First-principles data

## BaSrAl4S4Se4 (C222, orthorhombic)
HSE06 hybrid DFT results
remark: doubtful: it includes the strain energy of another functional's geometry
excess enthalpy over a mechanical mixture of Cccm BaAl2S2Se2 and Cccm SrAl2S2Se2: 1.897 meV/atom